According to hybrid DFT (HSE06), Nb on W's site beside C on S's site in free-standing monolayer 2H-WS2 (remark: such sites, shapes and spins missed their lab check) has a shortest C–W interatomic distance at charge -2 of 2.03 Å and an atomic charge of C by Bader partitioning, total charge -2 of -1.11 e.